| compound | space group | case | functional | result |
|---|---|---|---|---|
| AuAgBr5 | C2/m, no. 12 | - | EV93 | mean density of states in a window of roughly ±0.2 eV centred on E_F 0.311 states/eV per atom |
| CaCd2SSe2 | Imm2, no. 44 | - | PBEsol | E_f -0.98 eV/atom |
| C50H48N6S2 | P-1 | - | rVV10 | cell volume per atom 9.7 Å³/atom |
| Nb2Co2Al | Immm, no. 71 | - | LDA | cell volume per atom 13.8 Å³/atom |
| BaLuFe4O7 | I-4, no. 82 | - | PBEsol | mean density of states in a window of roughly ±0.4 eV centred on E_F 0.536 states/eV per atom; spin polarisation near the Fermi level -87.77 %; highest spin moment of any atom 3.607 Bohr magnetons |
| AsAl3N3Sb | Cm, no. 8 | - | AM05 | mean density of states in a window of roughly ±0.2 eV centred on E_F 0.053 states/eV per atom |
| InGa2NAs2 | Imm2, no. 44 | - | mBEEF | E_f -0.15 eV/atom |
| VMo8 | I4/mmm | +2.4% biaxial strain in the (001) plane | PBEsol | mean density of states in a window of roughly ±0.2 eV centred on E_F 0.587 states/eV per atom; E(ε) − E(0) 26.23 meV/atom; mean biaxial stress (tension positive) 11.50 GPa |